We ran r²SCAN+rVV10 on Be24Hf23Zr2Te24 (Pmm2) and found that its compression modulus is 55 GPa. We ran r2SCAN on Ge5Rh3Tm2 (C2/c) and found that its compression modulus is 140 GPa. We ran r2SCAN on In3Pt5 (R3m) and found that its compression modulus is 143 GPa. When NiTa2O6 (P42/mnm) is calculated with r2SCAN, the compression modulus is 210 GPa.